DFT results

According to r2SCAN, CrU₂N₃ (space group Immm) has a N 2p electron count per atom (filled states) of 3.8 and an occupied N 2p band centre relative to EF of -4.37 eV. At the r2SCAN level, YCo₄B₄ (space group P4₂/n) shows a Vzz at the B nucleus of 1.23 ×10²¹ V/m², a η of the EFG at B of 0.47, an absolute value of eQV_zz/h at the boron nucleus of 1.20 MHz and a highest B NQR frequency of 0.623 MHz. At the r2SCAN+rVV10 level, Ba6Sb3O2 (space group I4/mmm) shows an elastic stiffness C11 of 51.1 GPa, an elastic stiffness C12 of 34.4 GPa, an elastic stiffness C13 of 23.6 GPa, an elastic stiffness C33 of 64.9 GPa, an elastic stiffness C44 of 13.8 GPa and an elastic stiffness C66 of 26.7 GPa. According to r2SCAN+rVV10, RbBiSn₂Cl₈ (space group P1̄) has a Rb 4p electron count per atom (filled states) of 6.0, an occupied Rb 4p band centre relative to the VBM of -9.46 eV, a Bi 6s electron count per atom (filled states) of 2.0, an occupied Bi 6s band centre relative to the VBM of -9.62 eV, a Bi 6p electron count per atom (filled states) of 1.8 and a Sn 5s electron count per atom (filled states) of 1.9.